Q: What does LAK on r2SCAN geometries give for silicon-doped BP (F-43m) with a dopant concentration of 6.7×10²⁰ atoms/cm³ (1.56% of the phosphorus replaced) (periodic dopants in the neutral charge state, lattice vectors of the r2SCAN-relaxed undoped host, spin-orbit effects omitted) (remark: the same calculation in HSE06 missed its lab check)?
A: The computed change in the band gap (undoped host with as many holes in jellium) is 0.010 eV, the optical effective mass (undoped host with as many holes in jellium) is 0.399 m_e and the unscreened plasma energy (undoped host with as many holes in jellium) is 1.52 eV.

Task: estimate the optB88-vdW on rev-vdW-DF2 geometries result for an ordered monolayer of the carboxylic acid C9H18O2 (R-COOH → RCOO* + ½ H2, R = octyl) on clean titanium (0001) surface (3.85 molecules per square nanometre, with 2 in the computational cell) (remark: this kind of calculation missed its lab check; r2SCAN+rVV10's magnetism here may be an artefact; such changes were mostly too negative; noisy by about 0.05 eV; a carboxylate has bent over, and binds through its carbon too; without spin, though the layer may be magnetic).
Answer: change in work function on coating -1.46 eV

Task: estimate the r2SCAN result for an excess fluorine atom in a-WSi₂ (one simulation cell, energetically preferred site, three Si atoms at 1.65, 2.71 and 2.72 Å, ZPE neglected) (remark: not checked against measurements; a most stable site has a host atom moved to another place, and a lower one may have been missed; a learned potential made the glass).
Answer: solution energy at the most stable site (per atom, from F2 gas) -3.45 eV

Q: What does spin-polarized r2SCAN+rVV10 on geometries relaxed without spin give for a ferroelectric Pca2_1 Hf₀.₅Zr₀.₅O₂(001) film sandwiched between O-terminated RuO₂(100) electrodes under short-circuit conditions (8 cation planes thick, ordered alloy, rutile RuO2 strained to fit the film, abrupt single-domain model, polarization counted from cubic fluorite, with 1/2 O added for each outermost cation at its top interface) (remark: not checked against measurements)?
A: The energy difference between the polarities (polarized up minus down) is -0.67 J/m².